First-principles data

compound, space group, theory, calculated band gap [eV]
Al2Cu4Ni, I4mm, r2SCAN meta-GGA, 0.00